Formula & Case & Method & Remark & Result \\
\hline
InGaZnO$_{4}$ in the amorphous phase & 11 O atoms (those within 4 Å of the defect) at an O vacancy holding one H (charge -1; as H on metal; the missing O was bonded to 1 Ga and 2 Zn; nearest metals Ga at 1.8 Å, Zn at 2.1 Å, In at 2.5 Å, Zn at 3.0 Å and Zn at 3.4 Å) & r2SCAN meta-GGA & not checked against measurements; a learned potential made the glass; metals trap two of the electrons, and in HSE06 such forms are almost never as stable as charge +1; includes a lasting rearrangement of the glass; without the cell's charged background, about 0.2 eV higher per unit of positive charge & initial-state contribution to the mean oxygen 1s binding-energy shift from the same atoms in the absence of the defect 0.15 eV \\
SiOCH model surface of methylated a-SiO$_{2}$ (2.8 Si-CH$_{3}$/nm², 1.4 OH/nm²) & reaction O-H* + SiCl4 → O-SiCl3* + HCl, surface cell area 1.45 nm² & ωB97M-V//r²SCAN+rVV10 & not checked against measurements; one patch of a glass that a learned potential made; the slab may have a lower form & energy of the adsorbed products relative to the separated reactants -0.84 eV; E(separated products) − E(separated reactants) -0.58 eV; desorption energy of the gaseous by-product 0.26 eV \\